Simulation summary

Within r2SCAN-D4/SMD//B3LYP-D4, H$_{3}$O⁺-promoted acid hydrolysis of the Si-Br bond of the halogen-etched Si model cluster SiH$_{2}$(SiH$_{3}$)-Br in water (microsolvated by 3 extra waters, 1 mol/L etchant, associative route) (remark: this method missed its lab check; the change with temperature is unreliable; rough, as its top isn't a saddle; probably too high, as the hydronium must stay beside the bond) is found to have a log10 of the Eyring rate per bond in s⁻¹ (80 °C, 1 mol/L of etchant) of 3.3 and a log10 of the Eyring rate per bond in s⁻¹ (160 °C, 1 mol/L of etchant) of 3.5.
aqueous F⁻ attack on cluster-modeled low-k organosilicate (Si(CH$_{3}$)$_{2}$(OH)-CH$_{3}$) with Si-C bond rupture (3 additional explicit water molecules, 1 M etchant, direct pathway without adduct formation) was studied in r2SCAN-D4/SMD//B3LYP-D4 (remark: this method missed its lab check; the change with temperature is unreliable), where its log10 of the Eyring rate per bond in s⁻¹ (80 °C, 1 mol/L of etchant) equals -12.7.
Within r2SCAN-D4/SMD//B3LYP-D4, aqueous-phase scission of the silicon–oxygen bond in Si(OH)$_{3}$-OSiH$_{3}$ (a molecular model for SiO$_{2}$) by the NH$_{2}$O⁻ ion (microsolvated by 3 extra waters, 1 mol/L etchant, associative route) (remark: this method missed its lab check; the change with temperature is unreliable) is found to have a log10 of the Eyring rate per bond in s⁻¹ (80 °C, 1 mol/L of etchant) of 3.8.
Within PBE0-D3(BJ)/SMD//B3LYP-D4, the aqueous cleavage of the In-O bond of In(OH)2(H2O)-OSn(OH)3 (a cluster model of an oxide of In, Ga, Zn or Sn, such as IGZO or ITO) by F⁻ (3 additional explicit H₂O, etchant at 1 mol L⁻¹, path starting with binding of the new group at the metal center) (remark: this method missed its lab check; the change with temperature is unreliable; the metal has fewer neighbors than in many solids, so may react far more easily than its film; the metal may hold too few waters; ωB97M-V's barriers on metals are below measured ones; forms with a further bridge, which can be much lower, were left out) is found to have a log10 of the Eyring rate per bond in s⁻¹ (80 °C, 1 mol/L of etchant) of 7.7.
the rupture of the Si–N linkage upon HF2⁻ attack on Si(OH)3–NHSi(OH)3 (a molecular model of silicon nitride) in aqueous media (3 further explicit waters, etchant at 1 mol/L, associative path) was studied in LC-ωPBE-D3(BJ)/SMD//B3LYP-D4 (remark: this method missed its lab check; the change with temperature is unreliable; ωB97M-V's Si-N barriers are far below those from measured etch rates), where its log10 of the Eyring rate per bond in s⁻¹ (80 °C, 1 mol/L of etchant) equals 3.6.
Within DLPNO-CCSD(T)/CBS//B3LYP-D4 plus ωB97M-V/SMD solvation, HF attack on SiF$_{3}$-H with Si–H cleavage in water (microsolvated by 3 extra waters, 1 mol/L etchant, associative route) (remark: this method missed its lab check; the change with temperature is unreliable) is found to have a log10 of the Eyring rate per bond in s⁻¹ (80 °C, 1 mol/L of etchant) of 2.5.
Within LC-ωPBE-D3(BJ)/SMD//B3LYP-D4, the aqueous Si–H cleavage reaction between H$_{3}$PO$_{4}$ and Si(OSiH$_{3}$)$_{3}$-H (a molecular model of the native oxide layer on Si) (microsolvated by 3 extra waters, 1 mol/L etchant, associative route) (remark: this method missed its lab check; the change with temperature is unreliable) is found to have a log10 of the Eyring rate per bond in s⁻¹ (80 °C, 1 mol/L of etchant) of -4.8 and a log10 of the Eyring rate per bond in s⁻¹ (160 °C, 1 mol/L of etchant) of -3.7.
Within ωB97M-V/C-PCM//B3LYP-D4, the aqueous cleavage of the B-O bond of B(OH)2-OSi(OH)3 (a cluster model of borosilicate glass) by water (helped by NH4⁺) (microsolvated by 3 extra waters, 1 mol/L etchant, associative route) (remark: this method missed its lab check; the change with temperature is unreliable) is found to have a log10 of the Eyring rate per bond in s⁻¹ (80 °C, 1 mol/L of etchant) of 0.8.
Si–C bond cleavage in the SiC or SiCO cluster model Si(CH$_{2}$SiH$_{3}$)F$_{2}$-CH$_{2}$SiH$_{3}$ by F⁻ in aqueous solution (microsolvated by 3 extra waters, 1 mol/L etchant, associative route) was studied in PBE0-D3(BJ)/SMD//B3LYP-D4 (remark: this method missed its lab check; the change with temperature is unreliable; B3LYP-D4 and ωB97M-V disagree, so the saddle may be misplaced), where its log10 of the Eyring rate per bond in s⁻¹ (80 °C, 1 mol/L of etchant) equals -13.6.
Within ωB97M-V/C-PCM//B3LYP-D4, the aqueous cleavage of the Si-O bond of Si(OH)2F-OSiH3 (a cluster model of SiO2) by H3PO4 (3 further explicit waters, etchant at 1 mol/L, associative path) (remark: this method missed its lab check; the change with temperature is unreliable) is found to have a log10 of the Eyring rate per bond in s⁻¹ (80 °C, 1 mol/L of etchant) of 0.2 and a log10 of the Eyring rate per bond in s⁻¹ (160 °C, 1 mol/L of etchant) of 0.5.
Within r2SCAN-D4/SMD//B3LYP-D4, the reaction in water in which ethaneperoxoic acid oxidizes the germanium cluster model GeH(GeH$_{3}$)(OH)-H at its Ge–H bond (oxidation by a one-step mechanism, 1 mol dm⁻³ etchant, 3 explicit water molecules added) (remark: this method missed its lab check; the change with temperature is unreliable; B3LYP-D4 and ωB97M-V disagree, so the saddle may be misplaced; ωB97M-V's barriers for Ge and SiGe are far above those from measured etch rates) is found to have a log10 of the Eyring rate per bond in s⁻¹ (80 °C, 1 mol/L of etchant) of 2.7.
Within LC-ωPBE-D3(BJ)/SMD//B3LYP-D4, the wet-chemical oxidation of SiGe by aqueous H$_{2}$O$_{2}$ as modeled at the Si-Si bond of the SiH$_{2}$(OH)-Si(SiH$_{3}$)$_{2}$GeH$_{3}$ cluster (extra explicit H2O: 3, etchant: 1 mol/L, reaction type: multistep oxidation) (remark: this method missed its lab check; the change with temperature is unreliable) is found to have a log10 of the Eyring rate per bond in s⁻¹ (80 °C, 1 mol/L of etchant) of -4.7.
Within r2SCAN-D4/SMD//B3LYP-D4, the aqueous cleavage of the Si-Si bond of Si(OH)-Si under the dimer of a nine-atom cage cut from Si(100) and capped with H (a cluster model of silicon) by water (pure water, 3 explicit water molecules added, direct reaction, no adduct formed) (remark: this method missed its lab check; the change with temperature is unreliable) is found to have a log10 of the Eyring rate per bond in s⁻¹ (80 °C, in pure water) of -1.6 and a log10 of the Eyring rate per bond in s⁻¹ (160 °C, in pure water) of -0.5.
Within r2SCAN-D4/SMD//B3LYP-D4, the aqueous cleavage of the Sn-O bond of Sn(OH)3-OSn(OH)2CH3 (a cluster model of a tin-oxo resist) by HF with H3O⁺ (3 more waters included explicitly, 1 mol dm⁻³ etchant with its components already associated, metal first takes up the new ligand) (remark: this method missed its lab check; the change with temperature is unreliable; the metal has fewer neighbors than in many solids, so may react far more easily than its film; the metal may hold too few waters; ωB97M-V's barriers on metals are below measured ones; forms with a further bridge, which can be much lower, were left out) is found to have a log10 of the Eyring rate per bond in s⁻¹ (80 °C, 1 mol/L of preassociated etchant) of 5.9.
the Si-H cleavage reaction between the F⁻ anion and silicon in aqueous media (cluster model: Si(SiH$_{3}$)$_{3}$-H) (3 additional explicit water molecules, 1 M etchant, direct pathway without adduct formation) was studied in DLPNO-CCSD(T)/CBS//B3LYP-D4 plus ωB97M-V/SMD solvation (remark: this method missed its lab check; the change with temperature is unreliable), where its log10 of the Eyring rate per bond in s⁻¹ (80 °C, 1 mol/L of etchant) equals -9.2.
the aqueous cleavage of the As-O bond of As(OH)2-OAs(OH)2 (a cluster model of the native oxide of a III-V compound of As) by HF (3 further explicit waters, etchant at 1 mol/L, direct path with no adduct) was studied in ωB97M-V/C-PCM//B3LYP-D4 (remark: this method missed its lab check; the change with temperature is unreliable), where its log10 of the Eyring rate per bond in s⁻¹ (80 °C, 1 mol/L of etchant) equals 0.2.